DFT results

According to DD-PBE0 on HSE06 geometries, Ga on Al's site next to Zn on Al's site in α-Al2O3 (space group R-3c) (charge 0, spin 1/2, about C1 symmetry, nucleus: Al with 6 O at 1.85 to 1.96 Å, 1.92 Å from the atom with the most spin) (remark: HSE06, which gave the structure, may spread the hole too far) has a quadrupole coupling constant CQ(²⁷Al) of 4.13 MHz and a net spin within the atom's Voronoi cell of -0.005 electrons.
According to r2SCAN on HSE06 geometries, an O_N-Zr_Al pair in wurtzite AlN (charge 0, spin 1, about Cs symmetry, nucleus: Al with 1 O at 1.82 Å and 3 N at 1.85 to 1.88 Å, 3.21 Å from the atom with the most spin, mean of 2 alike) (remark: the ground state is unsure) has a quadrupole coupling constant CQ(²⁷Al) of 8.74 MHz and a net spin within the atom's Voronoi cell of 0.008 electrons.
According to HSE06, an Al_Ti-Y_Ti pair in anatase TiO2 (charge -1, spin 1/2, about Cs symmetry, nucleus: Al with 6 O at 1.85 to 2.03 Å, part of the defect, 2.03 Å from the atom with the most spin) (remark: this charge is never the stable one) has a quadrupole coupling constant CQ(²⁷Al) of -5.04 MHz, a ηQ of 0.88, a net spin within the atom's Voronoi cell of -0.006 electrons, a local s-channel spin population (PAW-sphere projection) of -0.002 electrons, a net p-electron spin within the atom's projector augmented-wave sphere of -0.003 electrons and a Nd↑ − Nd↓ in the atom's PAW sphere of -0.002 electrons.